[vdW-DF2] RuIr2Co (I4/mmm) (remark: doubtful: the cells may be in different spin or electronic states, so their differences needn't come from the stated change): magnetic moment per atom = 0.0 Bohr magnetons per atom